Computed values

Hf₅Sn₃ (#193), neutral interstitial boron (Bᵢ), 32 atoms per supercell / r2SCAN meta-GGA / largest shift of a host atom 0.102 Å
CdSn2I6 (C2/m), neutral I interstitial, 27-atom cell / rVV10 / largest shift of a host atom 1.618 Å